{"compound": "tetragonal Sn₃Ge", "space_group": "P4̄m2, tetragonal", "method": "DFT (r2SCAN)", "total magnetic moment per atom [μ_B/atom]": 0.00}